Computed values

Formula  Case  Method  Remark  Result
reaction Rh(cod)(Cp)* + O* → Rh(cyclo[CCH2CH2CHCHCH2CH2CH])(Cp)* + OH* on Rh(211) precovered with 7.9 O per nm²  1.78 nm² cell, cod: 1,5-cyclooctadiene  harmonic transition-state theory on RPBE//rev-vdW-DF2  the surface itself rearranges; the layer rearranges into a higher form than its reference, and a lower one may exist; an adsorbate's ring lies on the surface, and has nearly left its metal; the barrier may be too high, as the path starts above the reactants' lowest state; may be too fast, as any rise to the separated fragments isn't counted  log10 of the forward rate constant in s⁻¹ (200 °C, per site at unit coverages) 4.3; log10 of the forward rate constant in s⁻¹ (300 °C, per site at unit coverages) 6.0; log10 of the forward rate constant in s⁻¹ (400 °C, per site at unit coverages) 7.1
reaction Mo(C6H6)2* → Mo(cyclo[CCHCHCHCHCH])(C6H6)* + H* on Mo(321) precovered with 10.8 NH per nm²  surface cell area 1.67 nm²  harmonic transition-state theory on r²SCAN+rVV10//rev-vdW-DF2  the same calculation in rev-vdW-DF2 missed its lab check on clean surfaces' barriers; an adsorbed state may be short-lived; it may split as it lands; may be too fast, as any rise to the separated fragments isn't counted  log10 of the forward rate constant in s⁻¹ (200 °C) 6.8; log10 of the forward rate constant in s⁻¹ (300 °C) 7.8; log10 of the forward rate constant in s⁻¹ (400 °C) 8.5
fragmentation of adsorbed Al(N(CH3)2)3 into surface-bound Al(N(CH3)2)2 and N(CH3)2 species on the (110) face of RuAl terminated by aluminum and ruthenium  -  harmonic transition-state theory on optB88-vdW//rev-vdW-DF2  the same calculation in rev-vdW-DF2 missed its lab check on barriers  log10 of the forward rate constant in s⁻¹ (200 °C) 7.2; log10 of the forward rate constant in s⁻¹ (300 °C) 8.3; log10 of the forward rate constant in s⁻¹ (400 °C) 9.1; log10 of the backward rate constant in s⁻¹ (300 °C, per site at unit coverages) 10.4; log10 of the reaction probability per collision from the gas (300 °C) 0.0
HCOOH* dissociating to CHOH* + O* on Ru(0001) at 1.3 chd/nm²  1.59 nm² cell, chd: 1,3-cyclohexadiene  harmonic transition-state theory on RPBE//rev-vdW-DF2  the search may have missed a lower arrangement of the layer  log10 of the forward rate constant in s⁻¹ (200 °C) 2.9; log10 of the forward rate constant in s⁻¹ (300 °C) 4.5; log10 of the forward rate constant in s⁻¹ (400 °C) 5.7
reaction Ni(CH2CHCH2)(Cp)* → Ni(cyclo[CCHCHCHCH])(CH2CHCH2)* + H* on Al-terminated Ni2Al3(10-11)  -  harmonic transition-state theory on RPBE//rev-vdW-DF2  the path may rise further; only an estimate, as no saddle converged  log10 of the forward rate constant in s⁻¹ (200 °C) 9.9; log10 of the forward rate constant in s⁻¹ (300 °C) 10.3; log10 of the forward rate constant in s⁻¹ (400 °C) 10.6; log10 of the reaction probability per collision from the gas (300 °C) -4.0
the reaction Al(CH3CH(CH2)CH3)3* → Al(CH3CH(CH2)CH3)2* + CH3CH(CH2)CH3* on Al/Ni-terminated NiAl(110) precovered with 1.2 iPr-dad per nm²  1.64 nm² cell, iPr-dad: 1,4-diisopropyl-1,4-diazabutadiene  harmonic transition-state theory on r²SCAN+rVV10//rev-vdW-DF2  the same calculation in rev-vdW-DF2 missed its lab check on clean surfaces' barriers; may be too fast, as any rise to the separated fragments isn't counted  log10 of the forward rate constant in s⁻¹ (200 °C) 8.9; log10 of the forward rate constant in s⁻¹ (300 °C) 9.2; log10 of the forward rate constant in s⁻¹ (400 °C) 9.4
reaction Cu(CH3N(CH3)CH2C(CH3)O)(dmap)* → Cu(dmap)* + CH3N(CH3)CH2C(CH3)O* on Al/Cu-terminated θ-CuAl2(101)  dmap: 1-dimethylamino-2-propoxide  harmonic transition-state theory on optB88-vdW//rev-vdW-DF2  the same calculation in rev-vdW-DF2 missed its lab check on barriers; a bond is so stretched that an adsorbate may be little more than its pieces  log10 of the forward rate constant in s⁻¹ (200 °C) 9.2; log10 of the forward rate constant in s⁻¹ (300 °C) 9.8; log10 of the forward rate constant in s⁻¹ (400 °C) 10.2
formation of CHCHCHCHCH(ad) from an adsorbed Cp ligand on (111)-oriented copper  -  harmonic transition-state theory on rev-vdW-DF2  this method missed its lab check on barriers  log10 of the forward rate constant in s⁻¹ (200 °C) -7.5; log10 of the forward rate constant in s⁻¹ (300 °C) -4.0; log10 of the forward rate constant in s⁻¹ (400 °C) -1.6; log10 of the backward rate constant in s⁻¹ (300 °C) 9.2